Computed values

At the PET-OMat-S (machine-learned potential) level, Hf2ZrC2Si in P3m1, No. 156 (-3.6% biaxial strain in the (0001) plane) shows a volume per atom of 14 A^3/atom.
At the PBE level, Zr3N2O3 in Cmcm shows a volume per atom of 15 A^3/atom.
At the PET-OMAD-S (machine-learned potential) level, intermetallic Li5In4 in P-3m1, No. 164 (+0.8% uniaxial strain along [11-20]) shows a volume per atom of 19 A^3/atom.
According to SCAN, intermetallic VZr in Pm-3m, No. 221 (remark: not the ground state; doubtful) has a volume per atom of 19 A^3/atom.
According to PBEsol, hafnium titanium nitride (Hf3TiN4) in Pm-3m, No. 221 has a volume per atom of 11 A^3/atom.
At the rev-vdW-DF2 level, ScBN2 in Pmmn, No. 59 shows a volume per atom of 10 A^3/atom.
At the MACE-MPA-0 (machine-learned potential) level, barium indium niobium oxide (Ba4InNbO8) in C2/m, No. 12 (+3% biaxial strain in the (100) plane) shows a volume per atom of 18 A^3/atom.
At the LDA level, hafnium tin chloride (HfSnCl6) in P312, No. 149 (at 3 GPa) shows a volume per atom of 24 A^3/atom.
At the CHGNet 0.3.0 (machine-learned potential) level, intermetallic LiAuSn2 in P-3m1, No. 164 shows a volume per atom of 24 A^3/atom.
According to LDA, tantalum tin selenide (TaSnSe4) in P2/m, No. 10 (+4.5% uniaxial strain along [001]) has a volume per atom of 24 A^3/atom.
At the PBEsol level, lead zirconium titanium oxide (Pb3ZrTi2O9) in P4mm, No. 99 (-2% biaxial strain in the (001) plane) shows a volume per atom of 13 A^3/atom.
At the SevenNet-l3i5 (machine-learned potential) level, HgCdSeTe in P3m1, No. 156 (-1% biaxial strain in the (0001) plane) shows a volume per atom of 33 A^3/atom.